First-principles data

Q: What does r2SCAN+rVV10 give for Ca<sub>4</sub>As<sub>3</sub> (calcium arsenide) (I-43d, no. 220)?
A: The K<sub>0</sub> is 50 GPa.

Q: What does GW (G0W0@r2SCAN) give for chalcopyrite-type BeSiP<sub>2</sub>?
A: The theoretical minimum direct band gap is 2.12 eV, the quasiparticle renormalization factor Z at the VBM is 0.78 and the QP renormalization factor Z<sub>CBM</sub> is 0.80.

Q: What does HSE06 give for CsAgIn2Cl8 (R-3)?
A: The theoretical electronic band gap is 3.88 eV.

Q: What does HSE06 give for K<sub>2</sub>PbCl<sub>8</sub> (potassium lead chloride) (C2/m, no. 12)?
A: The theoretical minimum direct band gap is 2.80 eV, the theoretical energy gap including spin-orbit interaction is 2.82 eV and the theoretical E<sub>g</sub>^dir (with SOC) is 2.82 eV.